Calculated properties

bare (0001) face of ruthenium, reaction AlMe2(OiPr) → AlMe(OiPr)* + Me* (AlMe2(OiPr) = isopropoxodimethylaluminium) at a full inhibitor layer of acetylacetone (enol) (bound by Hacac → C5H7O2* + ½ H2; 2.5 per nm²), less one molecule per cell,, 1.57 nm² periodic slab model by r²SCAN+rVV10 (remark: not checked against measurements; other bonds change too) => ΔEr for forming the adsorbed products from the non-interacting reactants -2.98 eV
alpha-quartz SiO2 (P3221), vanadium (V, which isn't a vacancy) on Si's site, charge -1, spin 1, about C2 symmetry, nucleus: Si with 4 O at 1.61 to 1.62 Å, 4.39 Å from the atom with the most spin, mean of 2 alike by PBEsol on HSE06 geometries (remark: the isotropic part lacks core polarization) => ²⁹Si a_iso -0.38 MHz, ²⁹Si anisotropic hyperfine parameter b (with A∥ = a + 2b) -0.18 MHz